When Br on Se's site in MgZn7Se8 [F-43m] (an ordered alloy, on the 16e site with 3 Zn + 1 Mg neighbours at a mean 2.47 Å) is calculated with r²SCAN, the Bader charge of the Br atom in charge state +1 is -0.69 e.
When platinum incorporated on the gallium sublattice in hexagonal gallium nitride (q = -1, S = 2/2, without phonon–carrier scattering, n_def = 1×10²⁰ cm⁻³) is calculated with HSE06 (partly with r2SCAN force constants) + T-matrix and Boltzmann transport (remark: the same calculation in r2SCAN missed its lab check on dopants that give free carriers; the defect's scattering is probably a little low; leaves out scattering by the defect's spin or reorientation), the ⟨τ_ph-def⁻¹⟩ at 1 THz (IFC perturbation only) is 4.2 ns⁻¹, the ⟨τ_ph-def⁻¹⟩ at 1.5 THz (IFC perturbation only) is 74 ns⁻¹, the ⟨τ_ph-def⁻¹⟩ at 2 THz (IFC perturbation only) is 380 ns⁻¹, the ⟨τ_ph-def⁻¹⟩ at 3 THz (IFC perturbation only) is 64 ns⁻¹, the ⟨τ_ph-def⁻¹⟩ at 4 THz (IFC perturbation only) is 76 ns⁻¹ and the ⟨τ_ph-def⁻¹⟩ at 6 THz (IFC perturbation only) is 64 ns⁻¹.
We ran r2SCAN+rVV10//rev-vdW-DF2 on the reaction 1/2 [RuCl2(CO)3]2(g) + 7 AlH3(N(CH3)3)(g) → RuAl6(s) + AlHCl2(g) + 7 N(CH3)3(g) + 3 CO(g) + 10 H2(g) (remark: this method missed its lab check, putting depositions too far uphill) and found that its reaction energy without zero-point or thermal corrections is -0.35 eV, its ΔG_rxn (200 °C, each gas at 1 bar) is -9.14 eV, its ΔG_rxn (300 °C, each gas at 1 bar) is -10.83 eV and its ΔG_rxn (400 °C, each gas at 1 bar) is -12.53 eV.
We ran harmonic transition-state theory on RPBE//rev-vdW-DF2 on the reaction H2O2* → 2 OH* on Rh(111) precovered with 1.9 (Cp) per nm² (1.57 nm² cell) and found that its log₁₀ of the forward rate constant k_f (s⁻¹) at 200 °C is 12.7, its log₁₀ of the forward rate constant k_f (s⁻¹) at 300 °C is 12.7, its log₁₀ of the forward rate constant k_f (s⁻¹) at 400 °C is 12.8 and its log10 of the site-normalized backward rate constant in s⁻¹ at unit coverages, 300 °C is -7.8.
When the reaction Mo(CO)6* → Mo(CO)5* + CO* on Mo/N-terminated β-Mo2N(001) is calculated with harmonic transition-state theory on RPBE//rev-vdW-DF2 (remark: only an estimate, as no saddle converged), the log₁₀ of the forward rate constant k_f (s⁻¹) at 200 °C is 10.1, the log₁₀ of the forward rate constant k_f (s⁻¹) at 300 °C is 10.6, the log₁₀ of the forward rate constant k_f (s⁻¹) at 400 °C is 10.9, the log10 of the site-normalized backward rate constant in s⁻¹ at unit coverages, 300 °C is -1.4 and the log10 of the reaction probability per incident gas molecule at 300 °C is -0.9.
When rhenium incorporated on the titanium sublattice in rutile titanium dioxide [P42/mnm] (charge 0, spin 3/2, about D2h symmetry, nucleus: Re with 6 O at 2.00 Å, part of the defect and with the most spin) is calculated with PBEsol on HSE06 geometries (remark: transition-metal guests' couplings missed their lab check; the orbital term is left out, and may be large), the anisotropic ¹⁸⁷Re hyperfine constant b (A∥ = a + 2b) is -2.64 MHz.
We ran ωB97X-D3(BJ) on the gas-phase protolysis Ru(CH3)Cp(CO)2 + CH3CH2OH → Ru(CH3CH2O)Cp(CO)2 + CH4 and found that its reaction entropy ΔS_r (298 K, 1 bar) is -32.9 J/(mol K) and its ΣZPE(products) − ΣZPE(reactants) is -6.5 kJ/mol.
When Au at the [1-10] Σ11 (332) symmetric tilt grain boundary in bcc Mo (1 solute atom per 0.93 nm²) is calculated with RPBE (remark: only its sign in r2SCAN was checked against measurements), the free-surface minus interface segregation energy per solute atom (Rice-Wang, negative = embrittling), with the most stable site on either fracture surface is -0.95 eV.
When a single Cr adatom on bare NiSi(010), in the setting Pnma, whose b is the shortest axis is calculated with rev-vdW-DF2 (remark: the same calculation in r2SCAN+rVV10 missed its lab check on barriers; the adatom is metastable, as it's lower once it enters or rearranges the surface; the thin slab distorts; the surface is metastable, as it has a lower form), the lowest-barrier direction's hop activation energy is 0.977 eV and the hopping barrier in the direction with the second-lowest diffusion barrier is 1.492 eV.
When an O atom (bonded to 3 In; 2.44 Å from the defect) at an O vacancy (charge 0; the missing O was bonded to 2 In, 1 Ga and 1 Zn; nearest metals In at 1.4 Å, Ga at 1.7 Å, In at 2.5 Å, Zn at 2.6 Å and In at 3.5 Å) in amorphous InGaZnO_x (In/Ga/Zn molar ratio 10/1/1) is calculated with LAK on r2SCAN geometries (remark: such values missed their lab check; a learned potential made the glass), the ¹⁷O QCC (C_Q) is 4.31 MHz.
When gaseous Sn(OEt)4⁻ (doublet, anion of: tetraethoxotin) is calculated with ωB97X-D3(BJ), the Hirshfeld charge of the tin atom is 0.52 e, the least positive Hirshfeld charge on one ethoxo ligand is -0.40 e, the most positive Hirshfeld charge on one ethoxo ligand is -0.36 e, the Hirshfeld atomic spin population of tin is 0.54, the lowest Hirshfeld spin population on one ethoxo ligand is 0.04 and the highest Hirshfeld spin population on one ethoxo ligand is 0.19.
We ran HSE on zirconium incorporated on the aluminum sublattice complexed with calcium incorporated on the aluminum sublattice in corundum (alumina) (charge +1, spin 1/2, about C1 symmetry, nucleus: Al with 6 O at 1.85 to 1.98 Å, 1.87 Å from the atom with the most spin) (remark: the isotropic part lacks core polarization) and found that its isotropic hyperfine parameter a for ²⁷Al is -11.6 MHz and its ²⁷Al dipolar hyperfine coupling b (A_∥ = a_iso + 2b) is 0.76 MHz.
When Ge–Si bond scission in aqueous GeH(OH)2-SiH3, a molecular model of SiGe, by H2O with the aid of NH3 (3 extra explicit H2O, [etchant] = 1 M, associative pathway) is calculated with LC-ωPBE-D3(BJ)/SMD//B3LYP-D4 (remark: this method missed its lab check; the change with temperature is unreliable; ωB97M-V's barriers for Ge and SiGe are far above those from measured etch rates), the log10 of the Eyring rate constant per bond (s⁻¹) at 80 °C and 1 M etchant is -8.3.
When V_Ga near the Al2O3/(110)-oriented In0.5Ga0.5As interface (interface 2 (lower In0.5Ga0.5As (110) vs Al2O3), 9.1 Å into In0.5Ga0.5As, site with 4 As bonds) is calculated with TASK (remark: one site in one model; a metastable level in HSE06; the defect moves or rebonds away from this site; the same calculation in HSE06 missed its lab check), the (+1/0) charge transition level above the VBM of In0.5Ga0.5As is 0.72 eV and the (0/-1) charge transition level above the VBM of In0.5Ga0.5As is 0.40 eV.
When lithium in an interstitial position complexed with lutetium incorporated on the hafnium sublattice in monoclinic hafnium oxide (charge +1, spin 1/2, about C1 symmetry, nucleus: Li with 5 O at 1.80 to 2.31 Å, 2 Hf at 2.48 to 2.75 Å and 1 Lu at 2.60 Å, part of the defect, 3.43 Å from the atom with the most spin) is calculated with HSE, the ⁷Li A-tensor eigenvalue with the smallest absolute value is 0.79 MHz, the ⁷Li principal hyperfine coupling constant of intermediate magnitude is -0.79 MHz and the largest-magnitude principal value of the ⁷Li hyperfine tensor is -1.25 MHz.
When gaseous Ta(CF3)F4 (name: tetrafluoro(trifluoromethyl)tantalum) is calculated with G0W0@ωB97X-D3(BJ)//ωB97X-D3(BJ) (remark: not checked against measurements), the binding energy of occupied level 1 counted down from the HOMO, degenerate levels counted once is 12.2 eV, the binding energy of occupied level 2 counted down from the HOMO, degenerate levels counted once is 15.7 eV, the binding energy of occupied level 3 counted down from the HOMO, degenerate levels counted once is 16.1 eV, the binding energy of occupied level 4 counted down from the HOMO, degenerate levels counted once is 16.5 eV, the binding energy of occupied level 5 counted down from the HOMO, degenerate levels counted once is 16.9 eV and the binding energy of occupied level 6 counted down from the HOMO, degenerate levels counted once is 17.3 eV.
When HCOOH* dissociation into HCO* and OH* on Ru(0001) with 4.9 preadsorbed C2H5 per nm² (slab area 1.02 × 10⁻¹⁴ cm² per cell) is calculated with RPBE//rev-vdW-DF2 (remark: the layer has a lower arrangement that the search missed; the search may have missed a lower arrangement of the layer; the reactant is unbound in this method, so this means little), the E_TS − E_IS, with the adsorbed reactant as initial state is 0.71 eV.
We ran HISS on the germanium vacancy complexed with boron incorporated on the germanium sublattice in zinc-blende SiGe (atomically ordered alloy, net magnetization 1 μB/cell (q = 0), 0 μB/cell (q = -1)) (remark: the same atoms are lower as another defect; the spin is unsure; a lower electronic state was found; other motions may carry the capture; such barriers missed their lab check, and real ones can be far lower) and found that its Marcus electron-capture barrier, q = 0 is 0.08 eV.
We ran CCSD(T)//ωB97X-D3(BJ) on the gas-phase reaction SiF3NH2 + NH3 → SiF2(NH2)2 + HF (remark: the same calculation in ωB97M-V missed its lab check on activation energies) and found that its ΔH‡ (298 K, singlet path, vs. separated reactants) is 96.5 kJ/mol.
When vapor-phase H2S addition to WO2Cl2 producing WO(OH)(SH)Cl2 is calculated with PBE0-D3(BJ)//ωB97X-D3(BJ) (remark: not checked against measurements), the ΔH‡ (298 K, singlet path, vs. separated reactants) is 50.6 kJ/mol.
We ran PBEsol ΔSCF on r2SCAN geometries on the hafnium vacancy complexed with tantalum incorporated on the hafnium sublattice in HZO [Pc] (polar orthorhombic phase, Hf and Zr in alternate (001) planes, charge -1, atom: Hf with 6 O at 2.01 to 2.22 Å, 3.9 Å from the defect) (remark: such values missed their lab check, which had only other elements; the frozen core may make Hf's shifts 10 to 20% too large) and found that its binding-energy shift of the Hf 4f photoemission peak from its position in the defect-free material is -0.03 eV.
We ran ωB97M-V/C-PCM//B3LYP-D4 on the aqueous cleavage of the Zr-O bond of Zr(OH)3-OZr(OH)3 (a cluster model of ZrO2) by OH⁻ (4 further explicit waters, etchant at 1 mol/L, hydrolysis) (remark: this method missed its lab check; the metal has fewer neighbors than in many solids, so may react far more easily than its film; the metal may hold too few waters; ωB97M-V's barriers on metals are below measured ones; forms with a further bridge, which can be much lower, were left out) and found that its largest free energy barrier at 25 °C measured from the reactants or any preceding minimum is 43.8 kJ/mol and its log10 of the Eyring rate constant per bond (s⁻¹) at 25 °C and 1 M etchant is 5.1.
We ran TASK on r2SCAN geometries on wz-CdS (P6_3mc) with 1.39% Br substitution on the S sublattice, 2.8×10²⁰ cm⁻³ (regular array of uncharged dopant atoms, r2SCAN+rVV10-optimized cell of the undoped host, spin-orbit effects omitted) (remark: not checked against measurements) and found that its electron Fermi energy referenced to the conduction band edge is 0.568 eV.
We ran r2SCAN-D4//ωB97X-D3(BJ) on the gas-phase dissociative ionization e⁻ + CoCp(CO)(NMe3) → Co(CO)(NMe3) + Cp⁺ + 2 e⁻ (remark: not checked against measurements; a ground state's spin is unsure) and found that its thermochemical reaction threshold ΔE(0 K) is 10.97 eV.
We ran HSE06 on r2SCAN geometries on an O atom (bonded to 1 In and 2 Ga at 1.83 to 2.16 Å) in amorphous In-Ga-Zn oxide (In:Ga:Zn = 2:3:1) (defect-free, quenched sample 5) (remark: such values missed their lab check; a learned potential made the glass) and found that its ¹⁷O QCC (C_Q) is 4.72 MHz.
We ran r²SCAN on a Ga atom (with a share of the trapped electrons; neighbours O at 1.88, 1.92 and 1.99 Å; nearest metal Zn at 2.55 Å; 1.58 Å from the defect) at an O vacancy with one H 3.1 Å away (charge -1; as H on metal; the missing O was bonded to 1 Ga and 2 Zn; the metals nearest to the vacant site are Zn at 1.6 Å, Ga at 1.6 Å, Zn at 2.2 Å, Zn at 2.6 Å and In at 3.3 Å) in amorphous In-Ga-Zn oxide (In:Ga:Zn = 2:1:1) (remark: not checked against measurements; a learned potential made the glass; the structure isn't a minimum in HSE06; it may ionize in a larger cell; metals trap two of the electrons, and in HSE06 such forms are almost never as stable as charge +1; without the cell's charged background, about 0.2 eV higher per unit of positive charge; with the core hole its sign may differ) and found that its initial-state gallium 1s core-electron binding energy minus its mean value in the film without defects is -0.09 eV and its Ga 1s BE shift (initial state only, same atom, defective minus pristine) is -0.04 eV.
We ran LAK on r2SCAN geometries on a Ga atom (bonded to 4 O; 3.49 Å from the defect) at interstitial H (charge +1; as a hydroxyl; nearest metals Ga at 2.4 Å, Zn at 2.4 Å, Zn at 2.5 Å, Zn at 2.9 Å and Zn at 3.0 Å) in amorphous GaZnO_x (Ga/Zn = 1/2) (remark: such values missed their lab check; a learned potential made the glass; includes a lasting rearrangement of the glass) and found that its quadrupole interaction constant C_Q of the ⁷¹Ga nucleus is -22.6 MHz.
When the gas-phase reaction WF3I3 + HI → WF2I4 + HF is calculated with transition-state theory with Eckart tunneling on r2SCAN-D4//ωB97X-D3(BJ) (remark: the same calculation in ωB97M-V missed its lab check on rates), the base-10 logarithm of the limiting high-pressure rate constant k_∞ in cm³ molecule⁻¹ s⁻¹ at 100 °C is -24.9, the base-10 logarithm of the limiting high-pressure rate constant k_∞ in cm³ molecule⁻¹ s⁻¹ at 200 °C is -22.7, the base-10 logarithm of the limiting high-pressure rate constant k_∞ in cm³ molecule⁻¹ s⁻¹ at 300 °C is -21.2 and the base-10 logarithm of the limiting high-pressure rate constant k_∞ in cm³ molecule⁻¹ s⁻¹ at 400 °C is -20.2.
We ran PBE0-D3(BJ) on r2SCAN+rVV10 geometries on one NH3 molecule in amorphous SiOₓ with x = 1.75 (modelled as Si40O70) (remark: not checked against measurements; the glass is a bond-switching model) and found that its E_sol (most stable site, vs. free gas, < 0 if bound, median of 5 cells) is -0.68 eV.
When the mean spectrum of 8 random O atoms in amorphous InGaO_x (In/Ga = 1/5) (pristine, quenched model 8, 1 eV broadening, energies calibrated against the measured ZnO peak) is calculated with r2SCAN with half a core hole (remark: such values missed their lab check; a learned potential made the glass), the rising-edge energy at 0.25 Mb in the O K-edge absorption spectrum is 532.70 eV, the centre of gravity of the oxygen K-edge X-ray absorption spectrum over 528–548 eV is 539.24 eV, the location of the 1st of 2 maxima in the O K-edge absorption cross-section is 535.4 eV and the energy position of oxygen K-edge XANES peak 2 of 2 is 538.7 eV.
We ran r²SCAN on C on B's site next to N on B's site in h-BN [P63/mmc] (at the measured lattice, charge 0, C1 symmetry, atom: the defect's N, with 2 N as neighbours) and found that its Einstein frequency along the stiffest axis (all other atoms fixed) is 786 cm^-1, its Einstein-oscillator wavenumber ν̃_E for one atom vibrating along its second-stiffest axis in an otherwise rigid lattice is 766 cm^-1 and its single-atom vibrational frequency in the softest direction with all other atoms frozen is 449 cm^-1.
We ran HISS on an O vacancy in amorphous In-Ga-Zn oxide (In:Ga:Zn = 2:1:3) (27 sampled sites that can trap electrons, Fermi level at the conduction band minimum) (remark: a learned potential made the glass; not checked against measurements) and found that its share of sites most stable in charge state +2 is 52 % and its share of sites most stable in charge state 0 is 48 %.